With scalar-relativistic LDA, we obtain for an isolated system of one neutral hafnium atom and one neutral tantalum atom (lowest electronic state found, classical scattering, repulsive part of the potential, vs. center-of-mass energy) (remark: not checked against measurements) a momentum-transfer cross section at 100 eV of 4.93 Å², a momentum-transfer cross section at 300 eV of 3.37 Å², a momentum-transfer cross section at 1000 eV of 2.07 Å² and a momentum-transfer cross section at 3000 eV of 1.24 Å².